1. α-Al2O3(0001) after fluorination, with 15.3 F atoms/nm² in bridge sites, surface F atom (bonded to 2 Al; level with the surface's top heavy atom; one of 21 alike): r²SCAN on r²SCAN+rVV10 geometries ground-state Bader charge of F -0.86 e, atoms-in-molecules (AIM) charge on F with the core vacancy present and its charge counted -0.03 e